DFT results

We ran r²SCAN on a neutral S vacancy in a sheet of InGaSSe (36-atom cell, from the pure elements) and found that its ΔE_f is 2.42 eV.